Simulation summary

LiMgPtAs in F-43m by DFT-r2SCAN → formation energy -0.6 eV per atom
LiNbO3-type ZnGeO3 in R3c by DFT-r2SCAN → magnetization M 0.0 μB/atom